Computed values

| compound | space group | theory | remark | result |
|---|---|---|---|---|
| monoclinic Li2MgCr2O5 | C2, monoclinic | r²SCAN+U | - | volumetric mass density 4.22 g/cm³ |
| monoclinic Fe5O7F | Cm, monoclinic | r²SCAN+U | - | average volume per atom 11.2 Å3/atom |
| tetragonal CeTeCl | P4/nmm, tetragonal | r²SCAN+rVV10 | the magnetic order is undecided | net magnetization 0.00 μB/atom |
| monoclinic Ni3Bi2S2 | C2/m, monoclinic | r²SCAN+rVV10 | - | net magnetization 0.00 μB/atom |
| cubic Cs2TlAlH6 | Fm-3m, cubic | r²SCAN with spin-orbit coupling | - | valence-band-edge spin splitting calculated with r²SCAN 0.000 meV; α_R (VBM, r2SCAN) 0.00 eV Å; CBM spin splitting (r2SCAN) 0.000 meV; α_R (CBM, r2SCAN) 0.00 eV Å; valley splitting at the valence band maximum (r2SCAN) 0.000 meV |
| hexagonal Re2NiIr3 | P-62m, hexagonal | r²SCAN | - | net magnetization 0.00 μB/atom |
| orthorhombic Rb2NiP2 | Imma, orthorhombic | r²SCAN | - | average volume per atom 42.7 Å3/atom |
| tetragonal V2OCl2 | I4/mmm, tetragonal | r²SCAN | - | largest site-resolved magnetic moment 1.97 μB; saturation magnetization 0.00 T; energy of the lowest non-ferromagnetic order relative to the ferromagnetic state -339 meV per magnetic atom |